First-principles data

[r2SCAN+rVV10 on rescaled rev-vdW-DF2 geometries] interstitial oxygen just below the Si/Ti-terminated (210) surface of TiSi, axes b < c < a, 1.0 O atoms/nm², most stable site up to 2.15 Å deep (remark: the same calculation in rev-vdW-DF2 missed its lab check on pure metals; a host atom moved far off its site): O incorporation energy referenced to gaseous H2O minus H2 (negative means exothermic) = -0.17 eV, energy with respect to surface-adsorbed O = 1.51 eV
[rev-vdW-DF2] interstitial P in the Ru(10-11) subsurface, P in its lowest-energy position at 2.15–4.3 Å depth, 1.5 atoms nm⁻² (remark: this method missed its lab check on pure metals; metastable, as a structure with a displaced host atom lies over 1 eV lower): E_abs = E(host + P) − E(host) − [E(PH3, gas) − 3/2 E(H2, gas)] = 2.80 eV, energy with respect to surface-adsorbed P = 5.80 eV